DFT results

Crystal	Space group	System	Functional	Remark	Result
an extra Rh atom in amorphous ZrO2	-	charge +2, Fermi level at mid-gap, mean over cells' lowest sites	HSE06 on r2SCAN geometries	not checked against measurements; a learned potential made the glass	E_sol (ref. free Rh atom) -3.64 eV
Ru2Al3	I4/mmm	Ar trapped at a vacancy of Ru, Ar next to 9 Al and 5 Ru, including the vacancy's formation, Ar taken from Ar gas, removed Ru referred to the pure element	r2SCAN+rVV10 on rescaled r2SCAN geometries	not checked against measurements	energy of solution ΔE_sol (ZPE not included) 8.69 eV; ZPE-corrected solution energy (ZPE from r2SCAN) 8.72 eV
tetragonal molybdenum disilicide	I4/mmm, No. 139	beryllium in an interstitial position	PBEsol on r2SCAN geometries	not checked against measurements; may not be converged with the cell's size	solution energy of Be relative to bulk Be 2.04 eV
ZrB2	P6/mmm	Au on Zr's site, rich limits set by the pure elements or spontaneous vacancies, ignoring other compounds	RPBE on r2SCAN geometries	not checked against measurements; may not be converged with the cell's size	Au impurity formation energy in the Zr-rich limit, referenced to bulk Au 6.37 eV; Au impurity formation energy in the B-rich limit, referenced to bulk Au 3.38 eV
tetragonal titanium aluminide	P4/mmm, No. 123	bound Cl–vacancy pair, with the vacancy on the Al site,, Cl coordinated by 4 Ti and 4 Al, vacancy formation energy included, Cl from HCl releasing H2, removed Al referenced to elemental Al	PBEsol on rescaled r2SCAN geometries	not checked against measurements; run without spin, though r2SCAN would give the crystal moments	energy of solution ΔE_sol (ZPE not included) 2.13 eV; ZPE-corrected solution energy (ZPE from r2SCAN) 2.13 eV
hexagonal rhenium	P63/mmc, No. 194	iron substitutional	RPBE on r2SCAN geometries	not checked against measurements	solution energy of Fe relative to bulk Fe 0.28 eV
cubic OsAl	Pm-3m, No. 221	substitutional tin on the aluminum site	PBEsol on r2SCAN geometries	not checked against measurements	Sn impurity formation energy, referenced to bulk Sn and bulk Al 1.80 eV
orthorhombic titanium disilicide	Cmcm, No. 63	bound Ar–vacancy pair, with the vacancy on the Si site,, most stable inequivalent Si site, Ar with 4 Ti + 8 Si neighbours, including the vacancy formation energy, gaseous Ar reference, Si removed to elemental Si	DFT (r2SCAN)	not checked against measurements	energy of solution ΔE_sol (ZPE not included) 6.90 eV; ZPE-corrected solution energy 6.94 eV
hexagonal tantalum mononitride	P-6m2, No. 187	substitutional lanthanum on the tantalum site	RPBE on r2SCAN geometries	not checked against measurements; a structure wasn't relaxed in its final electronic state; may not be converged with the cell's size	La impurity formation energy, referenced to bulk La and bulk Ta 4.44 eV
orthorhombic zirconium disilicide	Cmcm, No. 63	substitutional osmium on the silicon site, most favorable crystallographically distinct site, rich conditions limited only by the pure elements or spontaneous vacancies, no other intermetallics or compounds included	PBEsol on r2SCAN geometries	not checked against measurements	Os impurity formation energy in the Zr-rich limit, referenced to bulk Os 0.38 eV; Os impurity formation energy in the Si-rich limit, referenced to bulk Os 1.52 eV
hexagonal titanium silicocarbide	P63/mmc, No. 194	substitutional zinc on the titanium site, most favorable crystallographically distinct site	DFT (r2SCAN)	not checked against measurements	Zn impurity formation energy, referenced to bulk Zn and bulk Ti 3.78 eV
cubic Mo3Al	Pm-3n, No. 223	substitutional tantalum on the molybdenum site	PBEsol on r2SCAN geometries	not checked against measurements	Ta impurity formation energy, referenced to bulk Ta and bulk Mo -0.10 eV